## Fe5Rh6Ge (space group P2/m)
r2SCAN meta-GGA results
4p orbital population per Ge atom (occupied states): 2.9
centre of gravity of the occupied Ge 4p states with respect to the Fermi energy: -4.87 eV

## La13Gd3O24 (space group No. 5)
r2SCAN meta-GGA results
4f orbital population per Gd atom (occupied states): 7.1
band center ε_4f − E_VBM of occupied Gd states: -1.96 eV
2p orbital population per O atom (occupied states): 4.8
band center ε_2p − E_VBM of occupied O states: -1.15 eV

## BaLaCoO4 (space group P212121)
r²SCAN+U results
3d orbital population per Co atom (occupied states): 6.9
band center ε_3d − E_VBM of occupied Co states: -4.38 eV
2p orbital population per O atom (occupied states): 5.0
band center ε_2p − E_VBM of occupied O states: -2.06 eV

## C28H32CdO9 (space group No. 5)
r²SCAN+rVV10 results
2p orbital population per O atom (occupied states): 4.7
band center ε_2p − E_VBM of occupied O states: -4.77 eV

## BaSr2Ca4 (space group No. 156)
r2SCAN meta-GGA results
5p orbital population per Ba atom (occupied states): 6.0
centre of gravity of the occupied Ba 5p states with respect to the Fermi energy: -14.41 eV

## ordered Cd0.8Zn0.2Te (space group No. 160)
r²SCAN+rVV10 results
4d orbital population per Cd atom (occupied states): 10
band center ε_4d − E_VBM of occupied Cd states: -8.37 eV
3d orbital population per Zn atom (occupied states): 10
band center ε_3d − E_VBM of occupied Zn states: -6.85 eV
5s orbital population per Te atom (occupied states): 1.9
band center ε_5s − E_VBM of occupied Te states: -10.88 eV

## BaPdThSe3 (space group No. 63)
r²SCAN+rVV10 results
5p orbital population per Ba atom (occupied states): 6.0
band center ε_5p − E_VBM of occupied Ba states: -13.39 eV
4d orbital population per Pd atom (occupied states): 9.3
band center ε_4d − E_VBM of occupied Pd states: -2.11 eV
6d orbital population per Th atom (occupied states): 2.4
5f orbital population per Th atom (occupied states): 0.6

## Sr2PtRuO6 (space group C2/m)
r2SCAN meta-GGA results
5d orbital population per Pt atom (occupied states): 7.9
centre of gravity of the occupied Pt 5d states with respect to the Fermi energy: -3.14 eV
4d orbital population per Ru atom (occupied states): 5.6
centre of gravity of the occupied Ru 4d states with respect to the Fermi energy: -4.15 eV
2p orbital population per O atom (occupied states): 5.0
centre of gravity of the occupied O 2p states with respect to the Fermi energy: -3.20 eV

## Lu3CdN (space group No. 221)
r2SCAN meta-GGA results
5d orbital population per Lu atom (occupied states): 2.1
centre of gravity of the occupied Lu 5d states with respect to the Fermi energy: -1.94 eV
4f orbital population per Lu atom (occupied states): 14
centre of gravity of the occupied Lu 4f states with respect to the Fermi energy: -4.86 eV
4d orbital population per Cd atom (occupied states): 9.9
centre of gravity of the occupied Cd 4d states with respect to the Fermi energy: -8.26 eV

## Ba2Ir3AuSn4 (space group No. 115)
r2SCAN meta-GGA results
5s orbital population per Sn atom (occupied states): 1.5
centre of gravity of the occupied Sn 5s states with respect to the Fermi energy: -7.65 eV
5p orbital population per Sn atom (occupied states): 2.8
centre of gravity of the occupied Sn 5p states with respect to the Fermi energy: -3.15 eV

## FeC4O4·2H2O (space group R-3)
r²SCAN+U+rVV10 results
3d orbital population per Fe atom (occupied states): 6.1
band center ε_3d − E_VBM of occupied Fe states: -3.59 eV
1s orbital population per H atom (occupied states): 0.4
band center ε_1s − E_VBM of occupied H states: -9.17 eV
2p orbital population per C atom (occupied states): 2.2
band center ε_2p − E_VBM of occupied C states: -7.11 eV

## Ag14ZnGe (space group No. 38)
r2SCAN meta-GGA results
4p orbital population per Ge atom (occupied states): 3.3
centre of gravity of the occupied Ge 4p states with respect to the Fermi energy: -3.40 eV